Computed values

Within GAM, the (110) surface of Sb6S2Te7 in C2/m (8.2 Å film) (remark: doubtful: it includes the strain energy of another functional's geometry) is found to have a surface energy γ of 0.0 J m-2.
Within HSE06, Te_N in 3R β-CuCNS in R3m, #160 (on 1 of 13 sublattice sites) (remark: doubtful: differences from other cells or methods may come from unequal k-meshes, smearings or other settings) is found to have a calculated energy of the lowest unoccupied state relative to the highest occupied state of 1.011 eV.
CrRu3 in P63/mmc, #194 was studied in SevenNet-l3i5 (machine-learned potential), where its formation enthalpy equals 0.0 eV/atom.
A (11-20) slab of YScAu2Ge2 in P3m1, #156 (6.5 Å thick) was studied in PBEsol, where its surface energy γ equals 1.5 J m-2.
Within r2SCANh, AgHg2BSe4 in I-4, #82 is found to have a calculated band gap Eg of 0.6 eV.
Within LDA, a (0001) film of Co3Pd (about 8 Å thick, with W for the outermost Pd) is found to have a work function φ of 5.4 eV.
Mg4AuCu2Ga in C2/m, #12 was studied in HISS, where its density of electronic states g(E) within roughly 0.4 eV on either side of the Fermi level equals 0.238 states/eV per atom.
Sr2NiGe in R3m, #160 was studied in MACE-MPA-0 (machine-learned potential), where its formation enthalpy equals -0.4 eV/atom.
A (110) slab of TaFe in Pm-3m, #221 (8.6 Å thick) was studied in r2SCAN (remark: doubtful: it includes the strain energy of another functional's geometry), where its surface energy γ equals 2.8 J m-2.
NaHg2GaO4 in I-42m, #121 was studied in HSE06, where its calculated band gap Eg equals 1.2 eV.
beta-cristobalite SiO2 in I-42d, #122 was studied in PBEsol, where its calculated band gap Eg equals 5.8 eV. Measurements on SiO2 (amorphous, fused silica) find a band gap of 8.9 eV.
Within mBEEF, a (110) slab of MgYPt2 in Fm-3m, #225 (4.7 Å thick) is found to have a density of electronic states g(E) within roughly 0.2 eV on either side of the Fermi level of 0.424 states/eV per atom.